Simulation summary

MoSi2-type OsAl2, +1.6% biaxial (001) strain at constant perpendicular cell length
functional: DFT (PBEsol)
remark: without LO-TO splitting
highest phonon wavenumber at q = 0 (without LO–TO splitting): 453 1/cm

orthorhombic La2TiO5, uniaxially strained by +2.4% along [100], zero transverse strain
functional: DFT (r2SCAN)
computed Eg (direct): 3.967 eV